Calculations on interstitial Zr in amorphous HfO2 (mean over cells' lowest sites) with r2SCAN+rVV10 on r2SCAN geometries (remark: not checked against measurements; a learned potential made the glass; charge or spin leaves the guest in some cells) yield a (4+/3+) transition level above the valence band of 3.18 eV and a (+/0) donor level above the valence band of 3.86 eV.

Calculations on interstitial Rh in amorphous As2Se3 (mean over cells' lowest sites) with PBEsol on r2SCAN geometries (remark: not checked against measurements; a learned potential made the glass; the guest binds to a flaw of the glass in some cells) yield a (3+/+) transition level above the valence band of 0.12 eV and a (+/−) transition level above the valence band of 0.46 eV.

Calculations on the point defect Rh_In in indium aluminum arsenide (In3AlAs4) in #215 (an ordered alloy) with DD-RSH-CAM (remark: spin-orbit coupling matters here, and is left out; less sure for a partly filled d or f shell) yield a (0/−) acceptor level above the valence band of 0.76 eV and a (0/−) acceptor level below the conduction band of 0.39 eV.

With DD-RSH-CAM, we obtain for the point defect C_O in Aurivillius-phase SrBi2Ta2O9 in #36 (on the 8b site with 1 Ta neighbours at a mean 1.89 Å) (remark: an unsure finite-size correction) a (6+/2−) transition level above the valence band of 3.60 eV and a (6+/2−) transition level below the conduction band of 0.83 eV.

Calculations on the (F_C + C_Si) complex in 4H-SiC (on the hexagonal site of Si and the quasi-cubic site of C, and after taking an electron on the hexagonal site of C and the hexagonal site of Si, net spin 1 μB at charge -2 and 0 μB at charge -3, in a metastable form at charge -3) with HSE (remark: one charge is never the lowest (negative U)) yield a (2−/3−) triple acceptor level above the valence band of 3.10 eV and a (2−/3−) triple acceptor level below the conduction band of 0.04 eV.

With r2SCAN with HSE06 band edges + a polaron self-interaction correction, we obtain for the point defect Sr_Si in Si2CN4 in #41 (remark: the host's gap may be too narrow) a (−/2−) double acceptor level above the valence band of 2.44 eV and a (−/2−) double acceptor level below the conduction band of 3.33 eV.

With r²SCAN, we obtain for the (P_N + Cd_Ga) complex in wurtzite GaN in #186 (in its lowest form at each charge) (remark: the pair may not be bound; its two charges lie on unlike sites or axes; not checked against measurements) a (0/−) acceptor level above the valence band of 0.95 eV, a pressure dependence of the (0/-1) level above EV, d(ET − EV)/dP of 7 meV/GPa and a pressure coefficient of EC − ε(0/-1) of 29 meV/GPa.

Calculations on the point defect Re_Ga in CuAu-I ordered InGaAs2 (net spin 1 μB at charge +1 and 0 μB at charge 0) with HISS (remark: this method missed its lab check) yield a (+/0) donor level above the valence band of 0.50 eV and a (+/0) donor level below the conduction band of 0.45 eV.

With DD-r2SCAN, we obtain for the (F_i + F_O) complex in indium gallium zinc oxide (InGaZnO4) in #10 (with its cations ordered, on the O site with 2 Ga + 2 Zn neighbours at a mean 1.99 Å, net spin 1 μB at charge +1 and 0 μB at charge 0) a (+/0) donor level above the valence band of 1.07 eV and a (+/0) donor level below the conduction band of 3.01 eV.

With r2SCAN with HSE06 band edges + a hydrogenic model with r2SCAN's band mass, we obtain for the point defect Zn_Al in gallium aluminum arsenide (Ga7AlAs8) in #216 (an ordered alloy) (remark: spin-orbit coupling matters here, and is left out; this method missed its lab check) a (0/−) acceptor level above the valence band of 0.04 eV and a (0/−) acceptor level below the conduction band of 1.45 eV.

Calculations on the point defect B_Pb in rock-salt PbSe with r2SCAN+rVV10 with HSE06 band edges + a hydrogenic model with r2SCAN's band mass (remark: spin-orbit coupling matters here, and is left out; this method missed its lab check) yield a (+/0) donor level above the valence band of 0.72 eV and a (+/0) donor level below the conduction band of 0.00 eV.

With HSE, we obtain for the point defect F_P in indium aluminum phosphide (InAlP2) in #115 a (2+/0) transition level above the valence band of 0.70 eV and a (2+/0) transition level below the conduction band of 1.56 eV.

Calculations on interstitial Ni in amorphous La2O3 (mean over cells' lowest sites) with DD-PBE0 on r2SCAN geometries (remark: not checked against measurements; a learned potential made the glass) yield a (3+/2+) triple donor level above the valence band of 1.24 eV and a (2+/+) double donor level above the valence band of 2.77 eV.

Calculations on the point defect Ce_Mo in 3R-MoS2 with r2SCAN+rVV10 with HSE06 band edges (remark: less sure for a partly filled d or f shell; not checked against measurements) yield a (−/2−) double acceptor level above the valence band of 0.52 eV and a (−/2−) double acceptor level below the conduction band of 0.91 eV.

Calculations on the point defect Ni_i in α-Al2O3 (net spin 1 μB at charge +3 and 2 μB at charge +2) with HISS (remark: this method missed its lab check) yield a (3+/2+) triple donor level above the valence band of 0.92 eV and a (3+/2+) triple donor level below the conduction band of 8.53 eV.

Calculations on the (Cu_i + Y_Hf) complex in baddeleyite-type HfO2 (in its lowest form at each charge) with HSE (remark: not checked against measurements) yield a (2+/+) double donor level above the valence band of 0.88 eV, a pressure dependence of the (+2/+1) level above EV, d(ET − EV)/dP of -4 meV/GPa and a pressure coefficient of EC − ε(+2/+1) of 5 meV/GPa.

Calculations on an extra La atom in borosilicate glass with four B to 15 Si (mean over cells' lowest sites) with r²SCAN (remark: not checked against measurements; the glass is a bond-switching model) yield a (3+/+) transition level above the valence band of 2.18 eV and a (+/0) donor level above the valence band of 4.73 eV.

Calculations on the point defect Li_Ga in alpha-Ga2O3 in #167 with r2SCAN with HSE06 band edges + a polaron self-interaction correction (remark: the host's gap may be too narrow; the carriers probably lie mostly on the host's atoms) yield a (−/2−) double acceptor level above the valence band of 1.67 eV and a (−/2−) double acceptor level below the conduction band of 2.96 eV.

With DD-RSH-CAM, we obtain for Sn on S's site in zinc-blende ZnS in F-43m a (0/−) acceptor level above the valence band of 2.81 eV, a (0/−) acceptor level below the conduction band of 1.28 eV, a (−/2−) double acceptor level above the valence band of 3.57 eV and a (−/2−) double acceptor level below the conduction band of 0.53 eV.

With HSE, we obtain for the point defect Pt_i in Zn4SeS3 in #215 (an ordered alloy) (remark: a lower state may be missing; spin-orbit coupling matters here, and is left out; less sure for a partly filled d or f shell; a charge may not be stable; the host's gap may be too narrow; this method missed its lab check) a (2+/+) double donor level above the valence band of 0.70 eV, a (2+/+) double donor level below the conduction band of 2.33 eV, a (+/0) donor level above the valence band of 0.71 eV and a (+/0) donor level below the conduction band of 2.32 eV.

Calculations on the point defect Ag_i in rhombohedral YOF in #166 with r2SCAN with HSE06 band edges (remark: a lower state may be missing; less sure for a partly filled d or f shell; the carriers may be the host's own; a charge may not be stable; the host's gap may be too narrow) yield a (2+/+) double donor level above the valence band of 0.92 eV and a (2+/+) double donor level below the conduction band of 5.72 eV.

Calculations on the point defect Pd_Al in indium aluminum nitride (InAl7N8) in #8 (an ordered alloy, on the 2a site with 4 N neighbours at a mean 1.91 Å) with r2SCAN with HSE06 band edges (remark: less sure for a partly filled d or f shell; the host's gap may be too narrow) yield a (+/0) donor level above the valence band of 1.19 eV, a (+/0) donor level below the conduction band of 3.34 eV, a (0/−) acceptor level above the valence band of 2.40 eV, a (0/−) acceptor level below the conduction band of 2.13 eV, a (−/2−) double acceptor level above the valence band of 3.38 eV and a (−/2−) double acceptor level below the conduction band of 1.15 eV.

Calculations on the point defect Re_In in zinc-blende InP in #216 (in its lowest form at each charge) with HSE yield a (+/0) donor level above the valence band of 0.55 eV, a pressure dependence of the (+1/0) level above EV, d(ET − EV)/dP of -19 meV/GPa and a pressure coefficient of EC − ε(+1/0) of 108 meV/GPa.

Calculations on the point defect N_i in baddeleyite (ZrO2) (net spin 1 μB at charge +4 and 0 μB at charge +3, in a metastable form at charge +3) with HSE (remark: one charge is never the lowest (negative U)) yield a (4+/3+) transition level above the valence band of 0.85 eV and a (4+/3+) transition level below the conduction band of 4.44 eV.

Calculations on the (V_O + Mg_Hf) complex in hafnium zirconium oxide (HfZrO4) in #7 (on the O site with 2 Hf + 1 Zr neighbours at a mean 2.11 Å, net spin 1 μB at charge +1 and 0 μB at charge 0) with r²SCAN (remark: one charge is never the lowest (negative U); the host itself traps this carrier about as well; this method missed its lab check) yield a (+/0) donor level above the valence band of 0.04 eV and a (+/0) donor level below the conduction band of 4.42 eV.

Calculations on As_Ga in free-standing monolayer GaS with HSE (remark: such values missed their lab check) yield a (0/−) acceptor level above the valence band of 2.61 eV, a (0/−) acceptor level below the conduction band of 0.63 eV and an ε(0/-1) vs. vacuum of -4.17 eV.

Calculations on a-SiOₓ with x = 1.5 and one extra W atom (mean over cells' lowest sites) with r2SCAN+rVV10 on r2SCAN geometries (remark: not checked against measurements; the glass is a bond-switching model; charge or spin leaves the guest in some cells; inside a band) yield a (3+/2+) triple donor level above the valence band of -1.14 eV.

Calculations on the point defect Ag_i in tungsten oxide (WO3) in #14 with HSE (remark: a lower state may be missing; less sure for a partly filled d or f shell; a charge may not be stable; the host's gap is unsure; this method missed its lab check) yield a (3+/2+) triple donor level above the valence band of 0.54 eV, a (3+/2+) triple donor level below the conduction band of 2.63 eV, a (2+/+) double donor level above the valence band of 0.65 eV and a (2+/+) double donor level below the conduction band of 2.52 eV.

With G0W0 from r2SCAN + r2SCAN+rVV10 relaxation energies, we obtain for Rh on Ge's site in cristobalite-like GeSe2 in I-42d (remark: less sure for a partly filled d or f shell; not converged with the cell's size; not checked against measurements) a (+/0) donor level above the valence band of 0.64 eV, a (0/−) acceptor level above the valence band of 1.27 eV and a (−/3−) transition level above the valence band of 2.14 eV.

Calculations on the point defect O_i in zinc-blende CdTe in #216 with r2SCAN+rVV10 with HSE06 band edges (remark: a lower state may be missing; spin-orbit coupling matters here, and is left out) yield a (0/2−) transition level above the valence band of 1.18 eV and a (0/2−) transition level below the conduction band of 0.39 eV.

With HSE, we obtain for CO on S's site in free-standing monolayer 1T-HfS2 (remark: a charge is only barely stable; such values missed their lab check) a (−/2−) double acceptor level above the valence band of 1.70 eV, a (−/2−) double acceptor level below the conduction band of 0.48 eV and an ε(-1/-2) vs. vacuum of -5.36 eV.

Calculations on interstitial Mn in hexagonal La2O3 in P-3m1 with r2SCAN with HSE06 band edges (remark: a lower state may be missing; less sure for a partly filled d or f shell; r2SCAN misplaces the host's 4f levels; the host's gap may be too narrow) yield a (3+/2+) triple donor level above the valence band of 2.15 eV, a (3+/2+) triple donor level below the conduction band of 3.13 eV, a (2+/+) double donor level above the valence band of 3.80 eV, a (2+/+) double donor level below the conduction band of 1.49 eV, a (+/−) transition level above the valence band of 4.28 eV and a (+/−) transition level below the conduction band of 1.01 eV.